DFT results

Formula & Space group & Case & expt. & Theory & Remark & E_vac − E_F [eV] \\
\hline
elemental gallium (Ga) & No. 63 & (010) surface plane, film thickness 8.0 Å & Ga (Cmce): work function 4.2 eV (metallic) & TM & - & 4.4 \\
LaAg2Si2 & I4/mmm & (100) surface, 6.4 Å film & - & hybrid DFT (HSE06) & - & 3.8 \\
WCr3Al2C2 & P3m1 & (11-20) surface, 4.3 Å film & - & DFT (r2SCAN) & doubtful & 4.1 \\
Au₂Sb(0001) surface & No. 194 & film thickness 8.6 Å & - & r2SCAN+SOC & - & 4.7 \\